{"compound": "loss of one I atom from adsorbed SiHI₃ to the Co/Si-terminated CoSi(100) surface, leaving SiHI₂* and I*", "method": "harmonic transition-state theory on optB88-vdW//rev-vdW-DF2", "remark": "the same calculation in rev-vdW-DF2 missed its lab check on barriers; an adsorbate has partly split; the barrier may be too low, as DFT didn't follow the whole path; it probably has a faster way to split", "decadic logarithm of the forward rate coefficient in s⁻¹ at 200 °C": 9.8, "decadic logarithm of the forward rate coefficient in s⁻¹ at 300 °C": 10.2, "decadic logarithm of the forward rate coefficient in s⁻¹ at 400 °C": 10.6}
{"compound": "the reaction MoO(OH)Cl2* → Mo(OH)Cl2* + O* on Mo/N-terminated β-Mo2N(001)", "method": "harmonic transition-state theory on r2SCAN+rVV10//rev-vdW-DF2", "remark": "the same calculation in rev-vdW-DF2 missed its lab check on barriers; the program warned about an electronic state", "decadic logarithm of the forward rate coefficient in s⁻¹ at 200 °C": -4.7, "decadic logarithm of the forward rate coefficient in s⁻¹ at 300 °C": -1.5, "decadic logarithm of the forward rate coefficient in s⁻¹ at 400 °C": 0.8, "log10 kb (s⁻¹ per site, unit coverages) at 300 °C": 7.3}
{"compound": "loss of one I atom from adsorbed AlCl₃I to the Al/Sc-terminated Al₃Sc(111) surface, leaving AlCl₃* and I*", "method": "harmonic transition-state theory on RPBE//rev-vdW-DF2", "decadic logarithm of the forward rate coefficient in s⁻¹ at 200 °C": 9.9, "decadic logarithm of the forward rate coefficient in s⁻¹ at 300 °C": 10.3, "decadic logarithm of the forward rate coefficient in s⁻¹ at 400 °C": 10.6, "log10 kb (s⁻¹ per site, unit coverages) at 300 °C": 5.1}
{"compound": "elementary step SiF₃I* + * → SiF₂I* + F* on Mo₃Si(110) with Si termination", "method": "harmonic transition-state theory on optB88-vdW//rev-vdW-DF2", "remark": "the same calculation in rev-vdW-DF2 missed its lab check on barriers; DFT didn't follow the whole path", "decadic logarithm of the forward rate coefficient in s⁻¹ at 200 °C": 3.5, "decadic logarithm of the forward rate coefficient in s⁻¹ at 300 °C": 5.0, "decadic logarithm of the forward rate coefficient in s⁻¹ at 400 °C": 6.0, "log10 kb (s⁻¹ per site, unit coverages) at 300 °C": -3.3, "reactive sticking coefficient at 300 °C (log10)": -6.7}
{"compound": "dissociation of adsorbed HN(CH₃)₂ into adsorbed CH₃NHCH₂ and H on Ni(111)", "method": "harmonic transition-state theory on optB88-vdW//rev-vdW-DF2", "remark": "the same calculation in rev-vdW-DF2 missed its lab check on barriers", "decadic logarithm of the forward rate coefficient in s⁻¹ at 200 °C": 4.1, "decadic logarithm of the forward rate coefficient in s⁻¹ at 300 °C": 5.6, "decadic logarithm of the forward rate coefficient in s⁻¹ at 400 °C": 6.7, "log10 kb (s⁻¹ per site, unit coverages) at 300 °C": 5.8, "reactive sticking coefficient at 300 °C (log10)": -1.1}
{"compound": "RhCl(CO)₂(a) → RhCl(CO)(a) + CO(a) on Rh(111) precovered with 4.0 × 10¹⁴ NH/cm²", "system": "A = 1.01 nm²", "method": "harmonic transition-state theory on r2SCAN+rVV10//rev-vdW-DF2", "remark": "the same calculation in rev-vdW-DF2 missed its lab check on clean surfaces' barriers; the barrier may be too high, as the path starts above the reactants' lowest state; the layer rearranges into a higher form than its reference, and a lower one may exist; the saddle is mainly another motion than the bond's breaking; the slab's lower magnetic state isn't used; may be too fast, as any rise to the separated fragments isn't counted", "decadic logarithm of the forward rate coefficient in s⁻¹ at 200 °C": 8.4, "decadic logarithm of the forward rate coefficient in s⁻¹ at 300 °C": 9.2, "decadic logarithm of the forward rate coefficient in s⁻¹ at 400 °C": 9.7, "log10(sr) at 300 °C, with sr the reactive sticking coefficient without blocking by the layer": 0.0}
{"compound": "conversion of adsorbed Al(CH₃)₃ and adsorbed RuCl₂(CO)₃ into adsorbed Al(CH₃)₃Cl and adsorbed RuCl(CO)₃ on Al-terminated RuAl(100)", "method": "harmonic transition-state theory on r2SCAN+rVV10//rev-vdW-DF2", "remark": "the same calculation in rev-vdW-DF2 missed its lab check on barriers; no saddle, as the path falls straight to the products", "log10 of the forward rate constant in s⁻¹ at 200 °C, per site at unit coverages": 12.5, "log10 of the forward rate constant in s⁻¹ at 300 °C, per site at unit coverages": 12.5, "log10 of the forward rate constant in s⁻¹ at 400 °C, per site at unit coverages": 12.4}
{"compound": "the reaction CH3CH2CH2CH* → CH3CH2CH2C* + H* on Ir(111)", "method": "harmonic transition-state theory on optB88-vdW//rev-vdW-DF2", "remark": "the same calculation in rev-vdW-DF2 missed its lab check on barriers; the saddle is mainly another motion than the bond's breaking", "decadic logarithm of the forward rate coefficient in s⁻¹ at 200 °C": 11.4, "decadic logarithm of the forward rate coefficient in s⁻¹ at 300 °C": 11.6, "decadic logarithm of the forward rate coefficient in s⁻¹ at 400 °C": 11.8, "log10 kb (s⁻¹ per site, unit coverages) at 300 °C": 3.4}
{"compound": "breakdown of CCHCCO already adsorbed on ruthenium (101̄5) into CCHC* and CO*", "method": "harmonic transition-state theory on RPBE//rev-vdW-DF2", "decadic logarithm of the forward rate coefficient in s⁻¹ at 200 °C": 11.9, "decadic logarithm of the forward rate coefficient in s⁻¹ at 300 °C": 12.2, "decadic logarithm of the forward rate coefficient in s⁻¹ at 400 °C": 12.4, "log10 kb (s⁻¹ per site, unit coverages) at 300 °C": 6.9}
{"compound": "dissociation of adsorbed MoF₅ into adsorbed MoF₄ and F on B-precovered Mo(110) (23.2 B atoms per nm²)", "system": "A = 1.12 nm²", "method": "harmonic transition-state theory on rev-vdW-DF2", "remark": "this method missed its lab check on clean surfaces' barriers; a ligand has nearly left the adsorbed molecule; the saddle has no imaginary mode on a rigid slab", "decadic logarithm of the forward rate coefficient in s⁻¹ at 200 °C": 12.3, "decadic logarithm of the forward rate coefficient in s⁻¹ at 300 °C": 12.4, "decadic logarithm of the forward rate coefficient in s⁻¹ at 400 °C": 12.5}
{"compound": "cleavage of Al(C₂H₅)₃* into Al(C₂H₅)₂* and C₂H₅* on the aluminum-terminated (001) face of theta-CuAl₂ already bearing 4.1 adsorbed C₂H₅ per square nanometer", "system": "A = 1.46 nm²", "method": "harmonic transition-state theory on optB88-vdW//rev-vdW-DF2", "remark": "the same calculation in rev-vdW-DF2 missed its lab check on clean surfaces' barriers; the surface itself rearranges; the layer rearranges into a higher form than its reference, and a lower one may exist; getting through the layer probably has a higher barrier; may be too fast, as any rise to the separated fragments isn't counted", "decadic logarithm of the forward rate coefficient in s⁻¹ at 200 °C": 7.3, "decadic logarithm of the forward rate coefficient in s⁻¹ at 300 °C": 7.9, "decadic logarithm of the forward rate coefficient in s⁻¹ at 400 °C": 8.3}
{"compound": "dissociation of adsorbed SiClF₂ into adsorbed SiClF and F on Si/Ti-terminated C54 TiSi₂(131) (a < b < c setting)", "method": "harmonic transition-state theory on RPBE//rev-vdW-DF2", "decadic logarithm of the forward rate coefficient in s⁻¹ at 200 °C": 8.4, "decadic logarithm of the forward rate coefficient in s⁻¹ at 300 °C": 9.1, "decadic logarithm of the forward rate coefficient in s⁻¹ at 400 °C": 9.6, "log10 kb (s⁻¹ per site, unit coverages) at 300 °C": 4.4}